We ran r²SCAN on Σ3 (55$\bar{1}$)/(117)[1$\bar{1}$0] asymmetric tilt grain boundary in fcc Ir (remark: not checked against measurements) and found that its work of separation is 5.01 J/m². We ran GGA-PBEsol on the Σ83 (735)[11-2] symmetric tilt grain boundary in rock-salt TiN (remark: not checked against measurements) and found that its work of separation is 3.27 J/m². We ran r²SCAN on the ($\bar{3}$11) TB in β-Ga$_2$O$_3$ (remark: not checked against measurements) and found that its work of separation is 2.56 J/m². When bcc-Mo(110)/O/bcc-Mo(110) with an interfacial O areal density of 55.2 nm⁻² (listed from the bottom up, close-packed rows parallel) is calculated with r²SCAN (remark: this method missed its lab check; an idealized interface; the parted faces rebuild; a lower structure may exist), the W$_{sep}$,min is 1.40 J/m². When the Σ21 (111) twist grain boundary in rock-salt MgO is calculated with r²SCAN (remark: not checked against measurements), the work of separation is 4.21 J/m². When the Σ59 (553)[1-10] symmetric tilt grain boundary in fluorite NiSi2 is calculated with RPBE (remark: not checked against measurements), the work of separation is 1.10 J/m². We ran RPBE on a symmetric Σ = 11 [1$\bar{1}$0] tilt boundary on the (332) plane of b.c.c. W (remark: not checked against measurements) and found that its work of separation is 4.56 J/m². We ran GGA-PBEsol on the C-intercalated hcp Ru(0001) / hcp Ru(0001) junction at 12.3 C atoms per nm² (listed from the bottom up, close-packed rows parallel) (remark: the same calculation in r2SCAN missed its lab check; an idealized interface) and found that its W$_{sep}$,min is 5.19 J/m². We ran r²SCAN on the Σ51 (117)[1-10] symmetric tilt grain boundary in rock-salt ZrN (remark: not checked against measurements; the cut leaves faces that lie above the crystal's plain ones) and found that its work of separation is 2.32 J/m². We ran RPBE on the Σ7 (321)[-111] symmetric tilt grain boundary in fcc Rh (remark: not checked against measurements) and found that its work of separation is 3.15 J/m². When the Σ53 (720)[001] symmetric tilt grain boundary in fcc Al is calculated with GGA-PBEsol (remark: not checked against measurements; the work of separation may be too high), the work of separation is 1.79 J/m². When the Σ7 (21-30) twin boundary in WC-type TaN is calculated with r²SCAN (remark: not checked against measurements; a lower structure may exist), the work of separation is 4.87 J/m². When the Σ9 (221)[1-10] symmetric tilt grain boundary in diamond-cubic Ge is calculated with r²SCAN (remark: not checked against measurements; may not be converged), the work of separation is 2.35 J/m². When m-HfO$_2$ (011) twin boundary is calculated with GGA-PBEsol (remark: not checked against measurements; the cut leaves faces that lie above the crystal's plain ones; may depend on the cell's size), the work of separation is 2.86 J/m². When the Σ3 [1$\bar{1}$0] asymmetric tilt grain boundary with boundary planes (441) and (225) in bcc Ta is calculated with GGA-PBEsol (remark: not checked against measurements; a lower structure may exist; may depend on the cell's size), the work of separation is 4.61 J/m². When the C11b MoSi$_2$(110)/C11b MoSi$_2$(110) interface containing 7.1 × 10¹⁴ F atoms/cm² (listed from the bottom up, close-packed rows parallel) is calculated with GGA-PBEsol (remark: the same calculation in r2SCAN missed its lab check; an idealized interface; the parted faces rebuild; a lower structure may exist), the W$_{sep}$,min is 2.38 J/m². When the Σ59 (553)[1-10] symmetric tilt grain boundary in CsCl-type RhAl is calculated with GGA-PBEsol (remark: not checked against measurements), the work of separation is 3.35 J/m². When the Σ3(11$\bar{1}$)/($\bar{1}$$\bar{1}$5)[1$\bar{1}$0] asymmetric tilt GB in diamond cubic C is calculated with HSE (remark: not checked against measurements; a lower structure may exist; the boundary was relaxed in a higher electronic state), the work of separation is 7.90 J/m². We ran r²SCAN on the (11-24) twin boundary in WC-type MoP (remark: not checked against measurements) and found that its work of separation is 3.13 J/m². When the bcc Nb Σ19[$\bar{1}$11](532) STGB is calculated with GGA-PBEsol (remark: not checked against measurements; may depend on the cell's size), the work of separation is 4.27 J/m². When the (103)[010] symmetric tilt grain boundary in θ-CuAl2 is calculated with r²SCAN (remark: not checked against measurements), the work of separation is 2.12 J/m². We ran RPBE on the Σ9 (221)[1-10] symmetric tilt grain boundary in rock-salt TaC (remark: not checked against measurements) and found that its work of separation is 4.29 J/m². When the asymmetric Σ9 [1$\bar{1}$0] tilt boundary in face-centred cubic copper with boundary plane (771) in one grain and ($\bar{5}$$\bar{5}$7) in the other is calculated with RPBE (remark: not checked against measurements; a lower structure may exist; may depend on the cell's size), the work of separation is 1.90 J/m². When the L1_2 Al$_3$Sc(111)/B/L1_2 Al$_3$Sc(111) junction with 8.1 B atoms/nm² (listed from the bottom up, close-packed rows parallel, the two leads aligned) is calculated with GGA-PBEsol (remark: the same calculation in r2SCAN missed its lab check; an idealized interface; a lower structure may exist), the W$_{sep}$,min is 2.41 J/m².